formula & space group & functional & average DOS within approximately ±0.2 eV of the Fermi level [states/eV per atom] & ⟨v$_F$⟩ [10⁵ m/s] & spin polarization near the Fermi level [%] & largest local magnetic moment (spin contribution) [Bohr magnetons] & measured \\
\hline
FePt3 & I4/mmm & LDA & 1.142 & 2.679 & -8.75 & 3.072 & FePt3 (Cu3Au type, Pm-3m): ordered moment = 3.3 μB (for Fe, atomically ordered, neutron diffraction) \\